First-principles data

According to DFT-LDA, AlCl3 in C2/m (ε_biax = +1.2% in the (001) plane) (remark: doubtful) has an electron effective mass of 1.10 mₑ.
According to PET-OMat-S (machine-learned potential), L10 FeNi in P4/mmm (uniaxial [110] strain of -2%) (remark: without LO-TO splitting) has a highest optical phonon frequency at Γ of 286 cm⁻¹.
According to HSE06@PBE, CsSrBr3 in Pm-3m (at the lattice parameters of CsCaBr3) has a calculated Eg of 5.71 eV.
At the GGA-PBE level, HfRhGe in P-62m (uniaxial [0001] strain of +1%) shows a volume of 16.7 Å³/atom.
According to GGA-PBE, RhCo in P-6m2 has a total magnetic moment per atom of 1.24 μ_B/atom.
At the GGA-PBEsol level, Ta2Nb2CN3 in I4/mmm shows a N(E) within ~0.2 eV of EF of 0.447 states/eV per atom.
At the GGA-PBEsol level, Hg3Sn in C2/m (remark: doubtful) shows a DOS(EF) of 0.295 states/eV per atom.
At the HSE06@PBE level, zinc-blende GaN in F-43m (ε_biax = -2.4% in the (110) plane) shows a calculated Eg of 3.16 eV. As measured, unstrained GaN (zincblende, F-43m) has a band gap of 3.3 eV (extrapolated to 0 K).
At the GGA-PBE level, Al7PAs6 in R3m (uniaxial [0001] strain of -1.2%) shows a volume of 22.9 Å³/atom.
According to r²SCAN, cubic RbMgF3 (remark: without LO-TO splitting) has a highest optical phonon frequency at Γ of 405 cm⁻¹.
At the r²SCAN level, B2 CoAl in Pm-3m shows a volume of 11.3 Å³/atom.
According to SCAN, In4GaAl2P7 in R3m (remark: doubtful: the cell isn't fully relaxed) has a calculated Eg of 1.20 eV.
At the PBE+D3 level, In2AlGaO6 in R3 (+2.4% biaxial strain in the (0001) plane) shows a calculated Eg of 1.76 eV.
According to GGA-PBE, AlPO4 in P21 (ε_biax = -1.5% in the (010) plane) has an a of 5.010 angstrom, a unit cell dimension b of 8.498 angstrom, a cell length c of 5.085 angstrom, a ρ_calc of 2.149 g/cm³, a ⟨dNN⟩ of 1.573 angstrom and a minimum first-shell distance around Al of 1.743 angstrom. Experimentally, unstrained AlPO4 (berlinite, P3121) has a density of 2.618 g/cm³ (calculated from X-ray cell).
At the PW91 level, NiCuAl2 in P4/mmm (ε_biax = +3.6% in the (001) plane) shows a volume of 13.0 Å³/atom.
According to r²SCAN, Cs2RbTaO8 in I-42m has a calculated direct gap Eg,dir of 4.391 eV.